DFT results

* underdense amorphous InGaZnO4 of density 4.75 g/cm³, O atom (bonded to 1 In, 1 Ga and 1 Zn; 3.51 Å from the defect) at interstitial H (charge -1; as H on metal; nearest metals Ga at 1.6 Å, In at 2.9 Å, Zn at 2.9 Å, In at 3.1 Å and Zn at 3.1 Å): HSE06 on r²SCAN geometries (remark: such values missed their lab check; a learned potential made the glass; the structure isn't a minimum in HSE06; usually not the lowest form at this charge; includes a lasting rearrangement of the glass) ¹⁷O NMR quadrupolar coupling parameter C_Q 5.16 MHz
* amorphous In-Ga-Zn oxide (In:Ga:Zn = 2:1:2), O atom (bonded to 1 Ga and 3 Zn; 3.15 Å from the defect) at an O vacancy holding one H (charge -1; as H on metal; the missing O was bonded to 1 In, 1 Ga and 1 Zn; nearest metals Ga at 1.9 Å, Zn at 1.9 Å, In at 2.2 Å, In at 3.5 Å and Ga at 3.5 Å): r2SCAN (remark: such values missed their lab check; a learned potential made the glass; it may ionize in a larger cell; metals trap two of the electrons, and in HSE06 such forms are almost never as stable as charge +1) ¹⁷O NMR quadrupolar coupling parameter C_Q 1.10 MHz, quadrupolar asymmetry parameter ηQ 0.81